Task: estimate the DFT-r2SCAN result for trigonal Co3Mn2Si (space group P-3m1).
Answer: crystal density 7.87 g/cm3, E_compound − E_competing phases 21 meV/atom, E_coh per atom 4.59 eV atom⁻¹ and electronic DOS g(EF) 0.42 per eV per atom

Q: What does r2SCAN+rVV10 give for tetragonal Fe4Ta4Si7 (space group I4/mmm)?
A: The crystal density is 9.75 g/cm3, the E_compound − E_competing phases is -13 meV/atom, the E_coh per atom is 6.28 eV atom⁻¹ and the electronic DOS g(EF) is 0.45 per eV per atom.